Simulation summary

According to DFT-r2SCAN, Sc3Ni2In (P4/mmm) (remark: metallic, and in good metals electrons carry most of the heat) has a B/G of 2.29, a longitudinal elastic wave velocity (v_l) of 5.17 km s⁻¹, a shear-wave speed c_s of 2.72 km s⁻¹, an average speed of sound of 3.04 km s⁻¹, a Debye temperature θ_D of 346 K and a minimum lattice thermal conductivity of 0.86 W m⁻¹ K⁻¹.

According to DFT-r2SCAN, Sc4Pd5Ag (P4/mmm) (remark: metallic, and in good metals electrons carry most of the heat) has a B/G of 4.39, a longitudinal elastic wave velocity (v_l) of 4.45 km s⁻¹, a shear-wave speed c_s of 1.86 km s⁻¹, an average speed of sound of 2.10 km s⁻¹, a Debye temperature θ_D of 241 K and a minimum lattice thermal conductivity of 0.68 W m⁻¹ K⁻¹.